Calculations on an O atom (bonded to 1 Si at 1.67 Å, 1 Ga at 2.04 Å and 1 In at 2.19 Å; 0.8 Å into the amorphous InGaZnO4 from the interface) in a stack of a-SiO2 on a-InGaZnO4 with PBEsol ΔSCF on HSE06 geometries (remark: atoms' shifts narrowly missed their lab check; one small model of the interface) yield an EB − ⟨EB⟩ for O 1s (average taken inside the amorphous InGaZnO4) of 0.52 eV, an O 1s binding-energy shift in the initial-state approximation, referenced to the mean line inside the amorphous InGaZnO4 layer of -0.12 eV and a final-state screening component of the O 1s XPS shift from the mean line in the bulk-like region of the amorphous InGaZnO4 of 0.64 eV.
Calculations on HfCp(NMe2)3 adsorbed on hydroxylated anatase TiO2(001), with 4.7 terminal OH per nm² (coverage 0.78 per nm², reacted: HfC11H24N3 (with H from the surface, on O)) with HSE06-D3//r2SCAN+rVV10 (remark: not checked against measurements; the real surface's reconstruction is left out; other products may be lower) yield a reactive adsorption energy from the gas (negative if exothermic) of -1.90 eV.
Calculations on HCOOH adsorbed on amorphous SiO2 with 4.1 Si-CH3 per nm² (coverage 0.69 per nm², reacted: C2H5O2 (with CH3 from the surface, on Si)) with rev-vdW-DF2//r2SCAN+rVV10 (remark: not checked against measurements; one small patch, and a learned potential made the glass; other products may be lower) yield a reactive adsorption energy from the gas (negative if exothermic) of -1.03 eV.
With HSE06, we obtain for the H-vacancy pair (H_{i}–V_{Zn}) in GaInO4Zn [P2/m] (Ga and Zn ordered in rows, charge 0, spin 1/2, about C1 symmetry, nucleus: Ga with 5 O at 1.87 to 2.11 Å, 1.89 Å from the atom with the most spin) (remark: this charge is never the stable one; the isotropic part lacks core polarization) a ⁶⁹Ga isotropic hyperfine coupling of -93.8 MHz and a ⁶⁹Ga anisotropic hyperfine parameter b (A∥ = a + 2b) of -0.92 MHz.
With binary-encounter-Bethe (BEB) theory on Hartree-Fock orbitals with an ωB97M-V threshold, we obtain for gaseous OsF5 (name: osmium pentafluoride) (remark: not checked against measurements; Hartree-Fock's electronic state may differ from DFT's) a total electron ionization (EI) cross-section maximum of 8.18 Å² and an electron energy at the peak of the ionisation cross section of 126 eV.
With rev-vdW-DF2, we obtain for CO adsorbed on Mo(110) with an N precoverage of 10.7 nm⁻² (in-plane cell area 1.12 nm²) (remark: this method missed its lab check on clean surfaces; the layer has a lower arrangement that the search missed) an E_ads (negative if bound) of -1.04 eV and a change in E_ads with respect to the pristine surface (positive = less strongly bound) of 0.94 eV.
Calculations on CH3CHCH2(ads) on Ni(111) with rev-vdW-DF2 yield a change in zero-point energy upon adsorption of -0.02 eV, a net atoms-in-molecules (AIM) charge of the adsorbate of -0.20 e, a Δφ on adsorption at 0.85 nm² per adsorbate of -0.82 eV and a highest harmonic vibrational frequency of the adsorbate of 3001 1/cm.
With harmonic transition-state theory on r2SCAN+rVV10//rev-vdW-DF2, we obtain for the reaction cyclo[CCCCHCHCH]* → CCHCHCHCC* on Si-terminated tetragonal WSi2(112) (remark: the same calculation in rev-vdW-DF2 missed its lab check on barriers; the barrier may be too low, as DFT didn't follow the whole path) a base-10 logarithm of the forward reaction rate constant in s⁻¹ at 200 °C of -18.4, a base-10 logarithm of the forward reaction rate constant in s⁻¹ at 300 °C of -12.8, a base-10 logarithm of the forward reaction rate constant in s⁻¹ at 400 °C of -8.8 and a log10(k_−1/s⁻¹), reverse step, T = 300 °C of -5.8.
With rev-vdW-DF2, we obtain for Sc(CH3NC(CH3)NCH2)Cp2 adsorbed on Sc/Si-terminated ScSi(010) (axes c < a < b) (remark: the program warned about an electronic state) a longest C-N bond length in the adsorbate of 1.47 Å, a longest Sc-C bond length in the adsorbate of 2.75 Å, a maximum C-C bond length within the adsorbate of 1.50 Å and a Sc–H bond length in the adsorbate of 2.19 Å.
Calculations on the gas-phase dissociative ionization e⁻ + WCp(CO)2 → W(CO)2⁺ + Cp + 2 e⁻ with ωB97M-V//ωB97X-D3(BJ) (remark: not checked against measurements; a ground state's spin is unsure) yield a thermochemical threshold Eth(0 K) of 12.15 eV.
With ωB97M-V/SMD//B3LYP-D4, we obtain for the breaking of the Sn-O bond in a cluster model of SnO2, Sn(OH)3-OSn(OH)3, on reaction with F⁻ in the aqueous phase (extra explicit H2O: 4, etchant: 1 mol/L, path: alternative to lowest found, mechanism: metal binds incoming group first) (remark: this method missed its lab check; the metal has fewer neighbors than in many solids, so may react far more easily than its film; the metal may hold too few waters; ωB97M-V's barriers on metals are below measured ones; forms with a further bridge, which can be much lower, were left out) a maximum Gibbs energy rise from the reactants or any minimum to a later transition state at 25 °C of 54.2 kJ mol⁻¹.
With r2SCAN+rVV10, we obtain for perovskite BaTiO3 with 1 Ga for Ti and 1 Nb for Ti in 8 formula units (lowest arrangement found, stress-free, space group Cm, pseudocubic axes a ≤ b ≤ c) (remark: this method missed its lab check; the cell is polar, so this may be a frozen ferroelectric's response) a soft-mode frequency ωs in the a direction of 121 1/cm, a soft-mode frequency ωs in the b direction of 121 1/cm, a soft-mode frequency (E ∥ c) of 175 1/cm, a soft-mode dielectric strength normalised to the sum over all polar phonons (E ∥ a) of 0.12, a soft-mode fraction of the ionic dielectric constant along b of 0.12 and a soft-mode share of the c-axis lattice permittivity of 0.24.
Calculations on the reaction Cl* + H* → HCl(g) (recombinative desorption) at the two atoms of one dimer (Ge-Cl and Sn-H) on otherwise clean Ge(001)-2×1 (2.56 nm² cell) with RPBE//r2SCAN+rVV10 (remark: r2SCAN+rVV10 missed its lab check on barriers) yield an activation energy of 1.28 eV, an energy barrier of the reverse surface reaction, from adsorbed products of 0.33 eV and an overall barrier height, largest energy difference between any state and a later, higher one, counting desorption of 1.28 eV.
With ωB97X-D3(BJ), we obtain for gaseous Si(NH2)2⁺ (doublet, cation of: diamidosilicon) a centre-to-ligand Si–N distance of 1.650 Å and a N-Si-N bond angle of 121 deg.
Calculations on the formation of CH3* and adsorbed atomic carbon from CH3C* on Al-terminated gamma-TiAl(110) with harmonic transition-state theory on rev-vdW-DF2 (remark: this method missed its lab check on barriers) yield a base-10 logarithm of the forward reaction rate constant in s⁻¹ at 200 °C of -1.2, a base-10 logarithm of the forward reaction rate constant in s⁻¹ at 300 °C of 1.3 and a base-10 logarithm of the forward reaction rate constant in s⁻¹ at 400 °C of 3.0.
With PBEsol, we obtain for Y-doped wurtzite Ga0.75Sc0.25N with Y on 4.17% of cation sites (zero stress, one Ga34Sc12Y2N48 special quasirandom structure (SQS)) (remark: not checked against measurements) a basal-plane static dielectric constant at fixed strain of 11.27 and an ε33^S (static) of 13.86.